Computed values

Hg$_2$C$_2$P$_3$N [P2$_1$]; rVV10; Voigt–Reuss–Hill shear modulus 4.07 GPa; isotropic Young's modulus in the Voigt–Reuss–Hill (VRH) scheme 11.23 GPa; highest Gamma-point phonon wavenumber of the calculated cell 2059 cm-1; ν$_H$ 0.380
MgZr$_4$Cu [P4/mmm]; SevenNet-l3i5 (machine-learned potential); Voigt–Reuss–Hill shear modulus 24.79 GPa; isotropic Young's modulus in the Voigt–Reuss–Hill (VRH) scheme 67.07 GPa; elastic constant C$_{11}$ 102.6 GPa; elastic constant C$_{12}$ 62.02 GPa; elastic constant C$_{13}$ 66.82 GPa; elastic constant C$_{33}$ 88.20 GPa
AgCuGa [Cc]; PET-OMat-S (machine-learned potential); Voigt–Reuss–Hill shear modulus 13.78 GPa; isotropic Young's modulus in the Voigt–Reuss–Hill (VRH) scheme 39.35 GPa; ν$_H$ 0.428; polycrystalline longitudinal elastic wave velocity v$_l$ 3.537 km/s; aggregate shear-wave velocity V$_S$ 1.254 km/s; Debye characteristic temperature from elastic data 171.2 K
Ga$_2$STe$_2$ [Imm2]; DFT-PBEsol; Voigt–Reuss–Hill shear modulus 18.19 GPa; isotropic Young's modulus in the Voigt–Reuss–Hill (VRH) scheme 44.50 GPa; ν$_H$ 0.223; polycrystalline longitudinal elastic wave velocity v$_l$ 3.171 km/s; aggregate shear-wave velocity V$_S$ 1.892 km/s
YSc2InN [P4/mmm]; PET-OMAD-S (machine-learned potential); Voigt–Reuss–Hill shear modulus 72.89 GPa; isotropic Young's modulus in the Voigt–Reuss–Hill (VRH) scheme 176.2 GPa; elastic constant C$_{11}$ 191.8 GPa; elastic constant C$_{12}$ 72.86 GPa; elastic constant C$_{13}$ 41.28 GPa; elastic constant C$_{33}$ 212.1 GPa
Mn$_2$OSe [I-42d]; DFT-PBEsol (remark: not the ground state); Voigt–Reuss–Hill shear modulus 16.58 GPa; isotropic Young's modulus in the Voigt–Reuss–Hill (VRH) scheme 45.03 GPa; elastic constant C$_{11}$ 62.13 GPa; elastic constant C$_{12}$ 44.87 GPa; elastic constant C$_{13}$ 48.94 GPa; elastic constant C$_{33}$ 70.39 GPa
IrIn$_2$ [P4/mmm]; SevenNet-l3i5 (machine-learned potential) (remark: doubtful: it relaxed to a cell whose proportions differ from the given one's by over 8%); Voigt–Reuss–Hill shear modulus 23.15 GPa; isotropic Young's modulus in the Voigt–Reuss–Hill (VRH) scheme 63.63 GPa; elastic constant C$_{11}$ 115.1 GPa; elastic constant C$_{12}$ 85.50 GPa; elastic constant C$_{13}$ 56.08 GPa; elastic constant C$_{33}$ 136.0 GPa
MoW3Ir2Cu2 [C222]; MACE-MPA-0 (machine-learned potential); Voigt–Reuss–Hill shear modulus 104.0 GPa; isotropic Young's modulus in the Voigt–Reuss–Hill (VRH) scheme 280.9 GPa; highest Gamma-point phonon wavenumber of the calculated cell 217.4 cm-1; enthalpy of mixing ΔH$_{mix}$ from the I4/mmm end members W$_2$IrCu and Mo$_2$IrCu 0.794 meV/atom; ν$_H$ 0.351; polycrystalline longitudinal elastic wave velocity v$_l$ 5.229 km/s
Ba$_2$AuSb [P4/mmm]; PET-OMat-S (machine-learned potential); Voigt–Reuss–Hill shear modulus 13.98 GPa; isotropic Young's modulus in the Voigt–Reuss–Hill (VRH) scheme 36.22 GPa; energy per atom referenced to the Fm-3m structure 81.13 meV/atom; ν$_H$ 0.295; polycrystalline longitudinal elastic wave velocity v$_l$ 2.665 km/s; aggregate shear-wave velocity V$_S$ 1.436 km/s
ordered Ga$_2$S$_2$Te$_{0.5}$Se$_{0.5}$ [Imm2]; PET-OMAD-S+D3(BJ) (machine-learned potential); Voigt–Reuss–Hill shear modulus 21.54 GPa; isotropic Young's modulus in the Voigt–Reuss–Hill (VRH) scheme 52.46 GPa; highest Gamma-point phonon wavenumber of the calculated cell 394.9 cm-1; enthalpy of mixing ΔH$_{mix}$ from the I41md end members Ga$_2$S$_2$Te and Ga$_2$S$_2$Se 1.309 meV/atom; ν$_H$ 0.218; polycrystalline longitudinal elastic wave velocity v$_l$ 3.695 km/s
Be$_3$CdZn$_2$Te$_6$ [P3m1]; PET-OMat-S (machine-learned potential); Voigt–Reuss–Hill shear modulus 23.92 GPa; isotropic Young's modulus in the Voigt–Reuss–Hill (VRH) scheme 61.25 GPa; elastic constant C$_{11}$ 77.44 GPa; elastic constant C$_{12}$ 31.31 GPa; elastic constant C$_{13}$ 24.10 GPa; elastic constant C$_{33}$ 106.5 GPa
ordered Sn$_{0.5}$Si$_{0.25}$Ge$_{0.25}$Se$_2$ [P-1]; PET-OMat-S+D3(BJ) (machine-learned potential); Voigt–Reuss–Hill shear modulus 18.15 GPa; isotropic Young's modulus in the Voigt–Reuss–Hill (VRH) scheme 47.10 GPa; highest Gamma-point phonon wavenumber of the calculated cell 336.3 cm-1; enthalpy of mixing ΔH$_{mix}$ from the C2/m end members SnGeSe$_4$ and SnSiSe$_4$ 0.253 meV/atom; ν$_H$ 0.298
WPt$_4$ [I4/m]; PET-OMat-S (machine-learned potential); Voigt–Reuss–Hill shear modulus 96.41 GPa; isotropic Young's modulus in the Voigt–Reuss–Hill (VRH) scheme 257.6 GPa; elastic constant C$_{11}$ 366.6 GPa; elastic constant C$_{12}$ 190.7 GPa; elastic constant C$_{13}$ 222.1 GPa; elastic constant C$_{33}$ 353.4 GPa
ordered Ba$_{0.5}$Sr$_{0.5}$WO$_4$ [I-4]; DFT (LDA); Voigt–Reuss–Hill shear modulus 30.08 GPa; isotropic Young's modulus in the Voigt–Reuss–Hill (VRH) scheme 79.99 GPa; highest Gamma-point phonon wavenumber of the calculated cell 935.1 cm-1; enthalpy of mixing ΔH$_{mix}$ from the I41/a end members BaWO$_4$ and SrWO$_4$ 9.840 meV/atom; ν$_H$ 0.330; polycrystalline longitudinal elastic wave velocity v$_l$ 4.199 km/s
KZn2AlS4 [I-42m]; DFT-PBEsol; Voigt–Reuss–Hill shear modulus 13.25 GPa; isotropic Young's modulus in the Voigt–Reuss–Hill (VRH) scheme 36.47 GPa; highest Gamma-point phonon wavenumber of the calculated cell 453.4 cm-1; ν$_H$ 0.376; polycrystalline longitudinal elastic wave velocity v$_l$ 4.648 km/s; aggregate shear-wave velocity V$_S$ 2.070 km/s
Zn$_2$Ga$_3$ScO$_8$ [R-3m]; SevenNet-0 (machine-learned potential); Voigt–Reuss–Hill shear modulus 61.34 GPa; isotropic Young's modulus in the Voigt–Reuss–Hill (VRH) scheme 162.7 GPa; elastic constant C$_{11}$ 250.8 GPa; elastic constant C$_{12}$ 115.7 GPa; elastic constant C$_{13}$ 99.87 GPa; elastic constant C$_{33}$ 268.0 GPa
rock-salt PbSe [Fm-3m]; DFT-PBEsol; Voigt–Reuss–Hill shear modulus 30.18 GPa; isotropic Young's modulus in the Voigt–Reuss–Hill (VRH) scheme 76.26 GPa; elastic constant C$_{11}$ 138.6 GPa; elastic constant C$_{12}$ 11.30 GPa; elastic constant C$_{44}$ 17.36 GPa [experimental value: shear modulus = 25.3 GPa (rock salt, ultrasonic sound velocity), Young's modulus = 64.3 GPa (polycrystal, PECS sintered, resonant ultrasound spectroscopy), C11 = 123.7 GPa (rock salt, 298 K), C12 = 19.3 GPa (rock salt, 298 K), C44 = 16 GPa (cubic)]
FeNiAs [P-62m]; SevenNet-0 (machine-learned potential) (remark: not the ground state); Voigt–Reuss–Hill shear modulus 16.19 GPa; isotropic Young's modulus in the Voigt–Reuss–Hill (VRH) scheme 46.34 GPa; elastic constant C$_{11}$ 163.5 GPa; elastic constant C$_{12}$ 120.2 GPa; elastic constant C$_{13}$ 85.31 GPa; elastic constant C$_{33}$ 128.6 GPa
ZrPdGe [P6$_3$mc]; PET-MAD-S 1.6 (machine-learned potential); Voigt–Reuss–Hill shear modulus 55.28 GPa; isotropic Young's modulus in the Voigt–Reuss–Hill (VRH) scheme 146.4 GPa; elastic constant C$_{11}$ 227.5 GPa; elastic constant C$_{12}$ 139.7 GPa; elastic constant C$_{13}$ 93.08 GPa; elastic constant C$_{33}$ 171.3 GPa
Zr$_8$MgAl [P4/m]; PET-OMat-S (machine-learned potential); Voigt–Reuss–Hill shear modulus 34.73 GPa; isotropic Young's modulus in the Voigt–Reuss–Hill (VRH) scheme 90.73 GPa; elastic constant C$_{11}$ 117.1 GPa; elastic constant C$_{12}$ 45.57 GPa; elastic constant C$_{13}$ 68.35 GPa; elastic constant C$_{33}$ 104.0 GPa
AgMgAlTe$_3$ [Cm]; SevenNet-l3i5 (machine-learned potential); Voigt–Reuss–Hill shear modulus 13.16 GPa; isotropic Young's modulus in the Voigt–Reuss–Hill (VRH) scheme 35.44 GPa; highest Gamma-point phonon wavenumber of the calculated cell 313.1 cm-1; ν$_H$ 0.346; polycrystalline longitudinal elastic wave velocity v$_l$ 3.489 km/s; aggregate shear-wave velocity V$_S$ 1.692 km/s
Sn$_3$HgS$_4$ [Cmmm]; PET-OMat-S (machine-learned potential); Voigt–Reuss–Hill shear modulus 16.56 GPa; isotropic Young's modulus in the Voigt–Reuss–Hill (VRH) scheme 45.13 GPa; ν$_H$ 0.363; polycrystalline longitudinal elastic wave velocity v$_l$ 3.609 km/s; aggregate shear-wave velocity V$_S$ 1.676 km/s; Debye characteristic temperature from elastic data 194.5 K
stannite-type CZTSe; DFT-PBEsol; Voigt–Reuss–Hill shear modulus 24.98 GPa; isotropic Young's modulus in the Voigt–Reuss–Hill (VRH) scheme 66.55 GPa; elastic constant C$_{11}$ 85.76 GPa; elastic constant C$_{12}$ 55.82 GPa; elastic constant C$_{13}$ 55.85 GPa; elastic constant C$_{33}$ 87.14 GPa
LaGa3Al2 [P-3m1]; MACE-MPA-0 (machine-learned potential); Voigt–Reuss–Hill shear modulus 17.96 GPa; isotropic Young's modulus in the Voigt–Reuss–Hill (VRH) scheme 49.29 GPa; elastic constant C$_{11}$ 105.7 GPa; elastic constant C$_{12}$ 61.38 GPa; elastic constant C$_{13}$ 37.69 GPa; elastic constant C$_{33}$ 99.54 GPa
ZnBiP [I212121]; MACE-MPA-0 (machine-learned potential); Voigt–Reuss–Hill shear modulus 18.64 GPa; isotropic Young's modulus in the Voigt–Reuss–Hill (VRH) scheme 48.20 GPa; ν$_H$ 0.293; polycrystalline longitudinal elastic wave velocity v$_l$ 3.060 km/s; aggregate shear-wave velocity V$_S$ 1.656 km/s; Debye characteristic temperature from elastic data 188.5 K
MgTaN2 [R-3m]; PET-MAD-S 1.6 (machine-learned potential); Voigt–Reuss–Hill shear modulus 140.9 GPa; isotropic Young's modulus in the Voigt–Reuss–Hill (VRH) scheme 349.1 GPa; elastic constant C$_{11}$ 448.6 GPa; elastic constant C$_{12}$ 119.9 GPa; elastic constant C$_{13}$ 109.5 GPa; elastic constant C$_{33}$ 429.5 GPa
Ba2Au2SnAs [P-6m2]; MACE-MPA-0 (machine-learned potential); Voigt–Reuss–Hill shear modulus 22.54 GPa; isotropic Young's modulus in the Voigt–Reuss–Hill (VRH) scheme 57.04 GPa; elastic constant C$_{11}$ 83.92 GPa; elastic constant C$_{12}$ 38.22 GPa; elastic constant C$_{13}$ 21.40 GPa; elastic constant C$_{33}$ 51.81 GPa
CaCd$_2$Sb$_2$ [P-3m1]; PET-OMAD-S (machine-learned potential); Voigt–Reuss–Hill shear modulus 18.27 GPa; isotropic Young's modulus in the Voigt–Reuss–Hill (VRH) scheme 48.11 GPa; elastic constant C$_{11}$ 82.18 GPa; elastic constant C$_{12}$ 35.02 GPa; elastic constant C$_{13}$ 24.12 GPa; elastic constant C$_{33}$ 66.64 GPa
GaBiS$_3$ [P2$_1$/m]; PBE0; Voigt–Reuss–Hill shear modulus 19.02 GPa; isotropic Young's modulus in the Voigt–Reuss–Hill (VRH) scheme 48.27 GPa; highest Gamma-point phonon wavenumber of the calculated cell 349.8 cm-1; ν$_H$ 0.269; polycrystalline longitudinal elastic wave velocity v$_l$ 3.430 km/s; aggregate shear-wave velocity V$_S$ 1.929 km/s
CdRhNiIn [F-43m]; MACE-MPA-0 (machine-learned potential); Voigt–Reuss–Hill shear modulus 35.42 GPa; isotropic Young's modulus in the Voigt–Reuss–Hill (VRH) scheme 97.24 GPa; elastic constant C$_{11}$ 142.4 GPa; elastic constant C$_{12}$ 119.4 GPa; elastic constant C$_{44}$ 71.71 GPa; ν$_H$ 0.372
ReTiB$_2$ [Amm2]; PET-OMat-S (machine-learned potential); Voigt–Reuss–Hill shear modulus 183.4 GPa; isotropic Young's modulus in the Voigt–Reuss–Hill (VRH) scheme 449.2 GPa; ν$_H$ 0.225; polycrystalline longitudinal elastic wave velocity v$_l$ 6.995 km/s; aggregate shear-wave velocity V$_S$ 4.169 km/s; Debye characteristic temperature from elastic data 636.5 K
HgZn4Se4Te [Imm2]; PET-MAD-S 1.6 (machine-learned potential); Voigt–Reuss–Hill shear modulus 24.95 GPa; isotropic Young's modulus in the Voigt–Reuss–Hill (VRH) scheme 65.03 GPa; ν$_H$ 0.303; polycrystalline longitudinal elastic wave velocity v$_l$ 3.838 km/s; aggregate shear-wave velocity V$_S$ 2.040 km/s; Debye characteristic temperature from elastic data 231.8 K